BEEF-vdW predicts that BaK2HfSe3S (P1) (remark: doubtful) has a directional harmonic mean hole mass ⟨1/m$_h$*⟩⁻¹ of 2.290 m0.
vdW-DF-C09 gives Hf$_2$LaNaO$_6$ (R3, No. 146) (remark: doubtful) a directional harmonic mean hole mass ⟨1/m$_h$*⟩⁻¹ of 3.652 m0.
LDA gives YLi$_2$SbTe$_2$Se$_2$ (P2/m, No. 10) a directional harmonic mean hole mass ⟨1/m$_h$*⟩⁻¹ of 0.220 m0.
PBEsol gives Cs2MgI3Cl (Immm) (remark: doubtful) a directional harmonic mean hole mass ⟨1/m$_h$*⟩⁻¹ of 3.759 m0.
r2SCAN+D3(BJ) gives RbCsAsBr$_5$ (Imm2, No. 44) a directional harmonic mean hole mass ⟨1/m$_h$*⟩⁻¹ of 1.842 m0 and a highest Gamma-point phonon wavenumber of the calculated cell of 276.7 cm⁻¹.
mTASK gives Li$_2$CsAs (Pmmn, No. 59) (remark: doubtful) a directional harmonic mean hole mass ⟨1/m$_h$*⟩⁻¹ of 0.652 m0.
SCAN+rVV10 gives ZnSnS$_2$ (P6$_3$mc, No. 186) a directional harmonic mean hole mass ⟨1/m$_h$*⟩⁻¹ of 0.500 m0.
PBEsol predicts that In3Ga2P5 (I-4m2) has a directional harmonic mean hole mass ⟨1/m$_h$*⟩⁻¹ of 0.151 m0, an arithmetic mean of the Voigt and Reuss shear moduli of 38.33 GPa, a VRH Young's modulus of 97.83 GPa, a C$_{11}$ of 131.0 GPa and a C$_{12}$ of 30.60 GPa.
mBJ predicts that AuRaTeF (P4/nmm, No. 129) has a directional harmonic mean hole mass ⟨1/m$_h$*⟩⁻¹ of 0.550 m0.
LAK predicts that SnAlO$_3$ (P$\bar{3}$1m, No. 162) has a directional harmonic mean hole mass ⟨1/m$_h$*⟩⁻¹ of 0.573 m0.
TASK gives SnMg$_2$GeN$_4$ (Pc, No. 7) a directional harmonic mean hole mass ⟨1/m$_h$*⟩⁻¹ of 0.654 m0.
rVV10 predicts that HgSnSe$_2$ (R3m, No. 160) has a directional harmonic mean hole mass ⟨1/m$_h$*⟩⁻¹ of 0.525 m0.
r2SCAN gives Sc$_2$LiNaTe$_4$ (I$\bar{4}$, No. 82) (remark: doubtful) a directional harmonic mean hole mass ⟨1/m$_h$*⟩⁻¹ of 2.794 m0.
MS0 predicts that YSi2TaSe8 (I-4m2) has a directional harmonic mean hole mass ⟨1/m$_h$*⟩⁻¹ of 0.939 m0.
PBEsol gives Ba2Ca2As2O (I4/mmm) a directional harmonic mean hole mass ⟨1/m$_h$*⟩⁻¹ of 0.197 m0, an arithmetic mean of the Voigt and Reuss shear moduli of 32.89 GPa, a VRH Young's modulus of 80.88 GPa, a C$_{11}$ of 105.7 GPa and a C$_{12}$ of 32.77 GPa.
r2SCAN+SOC predicts that SnZn$_2$Cs$_2$Te$_4$ (C2/m, No. 12) has a directional harmonic mean hole mass ⟨1/m$_h$*⟩⁻¹ of 0.816 m0.